First-principles data

## In₂GaBSb₂P₂ (Pmm2, #25)
optB88-vdW results
remark: doubtful: it includes the strain energy of another functional's geometry
energy of formation: 0.09 eV/atom

## AuNiS2 (R-3m)
HSE06 results
energy of formation: -0.22 eV/atom

## TiSn₂S₂Se₄ (C2/m, #12)
LDA results
remark: doubtful: it includes the strain energy of another functional's geometry
energy of formation: -0.59 eV/atom

## Pt2Se3S (P2/m)
BEEF-vdW results
remark: doubtful: it relaxed to a cell whose proportions differ from the given one's by over 8%
energy of formation: -0.34 eV/atom

## K₂IBr₃ (C2/m, #12)
mBEEF results
energy of formation: -1.47 eV/atom

## Sn₅PbS₂Se₄ (C2/m, #12)
optB86b-vdW results
remark: doubtful: it includes the strain energy of another functional's geometry
energy of formation: -0.52 eV/atom

## YCuZnAl₂ (I4mm, #107)
N12 results
energy of formation: -0.43 eV/atom

## SnPb₃S₃Se (R3m, #160)
PET-MAD-S 1.6 (machine-learned potential) results
energy of formation: -0.62 eV/atom